DFT results

- YPt2Si2 (space group I4/mmm): r2SCAN (remark: not checked against measurements; the lattice has imaginary phonons at 295 K in one or more functionals) Si s-orbital share of the PDOS at EF 3 %, Si p contribution to the projected density of states at the Fermi level 25 %, Si d contribution to the projected density of states at the Fermi level 1 %